Mn2Fe5In in I4/mmm, using the Mn2Fe5Al cell parameters / MACE-MPA-0 (machine-learned potential) / Hill-averaged shear modulus G_H 65.29 GPa / polycrystalline Young's modulus (Hill) 177.1 GPa / elastic constant C11 337.2 GPa / elastic constant C12 65.54 GPa / elastic constant C13 209.6 GPa / elastic constant C33 249.9 GPa
LiVOsSn in F-43m, on the lattice of LiNbOsSn / PET-OMAD-S (machine-learned potential) / Hill-averaged shear modulus G_H 26.33 GPa / polycrystalline Young's modulus (Hill) 73.68 GPa / elastic constant C11 161.3 GPa / elastic constant C12 102.5 GPa / elastic constant C44 24.47 GPa / Poisson's ratio (Voigt–Reuss–Hill average) 0.399
GePb4C4Sn in I-4 / r2SCAN meta-GGA / Hill-averaged shear modulus G_H 53.99 GPa / polycrystalline Young's modulus (Hill) 133.4 GPa / elastic constant C11 144.6 GPa / elastic constant C12 47.59 GPa / elastic constant C13 59.58 GPa / elastic constant C33 134.3 GPa
SrRuS3 in Pnma / r2SCAN meta-GGA (remark: doubtful) / Hill-averaged shear modulus G_H 34.51 GPa / polycrystalline Young's modulus (Hill) 91.04 GPa / Poisson's ratio (Voigt–Reuss–Hill average) 0.319 / v_L (polycrystal) 5.274 km s⁻¹ / S-wave velocity of the polycrystalline material 2.719 km s⁻¹ / Debye temperature from elastic wave velocities 332.5 K
In4GeTe3 in I4/mmm / MACE-MPA-0 (machine-learned potential) / Hill-averaged shear modulus G_H 16.95 GPa / polycrystalline Young's modulus (Hill) 44.45 GPa / elastic constant C11 78.56 GPa / elastic constant C12 19.62 GPa / elastic constant C13 22.39 GPa / elastic constant C33 67.61 GPa
Ir2Ag3Cu2 in C2/m / MACE-MPA-0 (machine-learned potential) / Hill-averaged shear modulus G_H 38.60 GPa / polycrystalline Young's modulus (Hill) 105.2 GPa / Poisson's ratio (Voigt–Reuss–Hill average) 0.362 / v_L (polycrystal) 3.716 km s⁻¹ / S-wave velocity of the polycrystalline material 1.727 km s⁻¹ / Debye temperature from elastic wave velocities 233.2 K
ordered Sn0.5Ge0.5Se in P4/mmm / rVV10 / Hill-averaged shear modulus G_H 32.86 GPa / polycrystalline Young's modulus (Hill) 81.39 GPa / elastic constant C11 93.28 GPa / elastic constant C12 49.63 GPa / elastic constant C13 12.18 GPa / elastic constant C33 132.0 GPa
SrAl2SnO6 in P-3m1 / rev-vdW-DF2 / Hill-averaged shear modulus G_H 53.44 GPa / polycrystalline Young's modulus (Hill) 142.7 GPa / elastic constant C11 171.5 GPa / elastic constant C12 99.35 GPa / elastic constant C13 138.9 GPa